Calculated properties

- Cl substituting for Cu at the (211) twin boundary in θ-CuAl2, boundary loaded with 2.71 solute atoms per nm²: DFT (r2SCAN) (remark: may include another fault beside the boundary; the solute changed the boundary's structure) minimum Cl-Al distance 2.35 Å, q_Bader(Cl solute) -1.11 e, GB expansion along the plane normal, referenced to the clean GB 0.27 Å